Simulation summary

Q: What does r2SCAN+rVV10 give for the reaction SiH3* → SiH2* + H* (decomposition of an adsorbed fragment; the group's H moves to a surface P atom that is three or more bonds from its site, and its Si atom bonds to a surface In atom that is two bonds from its site) at two bonded surface atoms (In-SiH3 and P-H) on otherwise clean (110)-oriented InP surface (slab model with a 1.47 nm² lateral cell)?
A: The net charge of the reacting In atom from Bader analysis of the transition state is 0.86 e, the net charge of the reacting P atom from Bader analysis of the transition state is -0.71 e, the net charge of the reacting Si atom from Bader analysis of the transition state is 1.21 e and the net charge of the reacting H atom from Bader analysis of the transition state is -0.12 e.